Computed values

At the TASK level, interstitial H near the Ge(001)/HfO2 interface (2.3 Å into the Ge from interface 2, lower (001) face of Ge against HfO2, bonded to 2 Ge at charge +1 and to 1 Ge at charge -1) (remark: one site in one model; shallow levels aren't counted; its depth differs with its charge) shows a stable charge across the gap of Ge of -1 e.

According to HISS, interstitial O near the Ge(001)/Al2O3 interface (0.1 Å into the amorphous Al2O3 from interface 2, the lower (001) face of Ge against Al2O3, bonded to 1 Al + 2 Ge at charge 0, bonded to 2 Ge at charge -2) (remark: one site in one model; shallow levels aren't counted; the defect moves or rebonds away from this site) has a stable charge across the gap of Ge of 0.00 e.

According to HISS, an O vacancy near the interface of GeO2 on Ge(110) (5.2 Å into the amorphous GeO2 from interface 1, at a site bonded to 2 Ge) (remark: one site in one model; shallow levels aren't counted) has a stable charge across the gap of Ge of 0.00 e.